TiReS₄, 2D sheet, under an in-plane biaxial strain of +0.75% by DFT-PBEsol => E_vac − EF 5.84 eV
molybdenum ditelluride (MoTe₂), 2D sheet, in-plane uniaxial ε = +1.5%, ⊥ shortest lattice translation, other dimensions kept constant by DFT (LDA) => E_vac − EF 4.73 eV
MnFeF₄, 2D sheet by DFT-PBE => E_vac − EF 4.86 eV
VOBr, sheet, -0.75% biaxial strain in its plane by DFT (LDA) => E_vac − EF 4.79 eV